First-principles data

| Formula | Symmetry | Case | experimental value | Functional | Remark | Specific surface energy [J/m²] |
|---|---|---|---|---|---|---|
| NaCl-type barium oxide | - | (110) slab, 11.7 Å film | - | rigid-ion Morse (force field) | - | 1.00 |
| gallium phosphide (GaP) | - | (110) slab, 5.8 Å film | surface energy 0.94 J/m² ((110) face, fracture energy, fracture experiments) | r²SCAN | doubtful: it includes the strain energy of another functional's geometry | 0.96 |
| Ni2GaSb | Pmn21 | (100) surface, 5.5 Å film | - | PBEsol | - | 1.42 |
| orthorhombic Au3Bi | Pmmn | (100) slab, 4.6 Å film | - | PBE+D4 | doubtful: it includes the strain energy of another functional's geometry | 1.10 |
| antifluorite sodium sulfide | Fm-3m | (111) slab, 7.5 Å film | - | LAK | doubtful: it includes the strain energy of another functional's geometry | 0.33 |
| rhombohedral silver (Ag) | R-3m | (0001) slab, 7.0 Å film | Ag (Fm-3m): mean surface energy 1.12 J/m² (at the melting point) | PET-OMAD-S (machine-learned potential) | - | 0.99 |
| TaSi2 | Fddd | (001) surface, 6.5 Å film | - | PBEsol | - | 2.52 |
| orthorhombic ordered Hf0.5Ti0.5Si | Pmn2_1 | (100) slab, 5.5 Å film | - | PET-MAD-S 1.6 (machine-learned potential) | - | 2.02 |
| rutile vanadium dioxide | - | (100) slab, 4.5 Å film | - | MACE-MPA-0 (machine-learned potential) | - | 0.83 |
| orthorhombic FeNiB2 | Pmn2_1 | (010) slab, 5.2 Å film | - | PBEsol | doubtful: it includes the strain energy of another functional's geometry | 2.77 |
| gray arsenic | R-3m | (11-20) slab, 9.5 Å film | - | PBEsol | doubtful: it includes the strain energy of another functional's geometry | 0.73 |
| NiCuAl | Cm | (010) surface, 5.5 Å film | - | PBE | - | 1.58 |